Within r2SCAN with half a core hole, an O atom (neighbours Ga at 1.90 Å (which has 5 O), Ga at 1.92 Å (4 O), Zn at 2.08 Å (4 O), Zn at 2.31 Å (4 O)) in amorphous indium gallium zinc oxide with an atomic ratio of In:Ga:Zn = 1:2:1 (defect-free cell from quench 8, reconstructed into a lower-energy geometry, 1 eV spectral smearing, energy scale anchored to the experimental peak of ZnO) (remark: not checked against measurements; a learned potential made the glass) is found to have a peak cross-section of the O K-edge absorption (1st of 2 peaks) of 1.05 Mb and a peak cross-section of the O K-edge absorption (2nd of 2 peaks) of 1.41 Mb.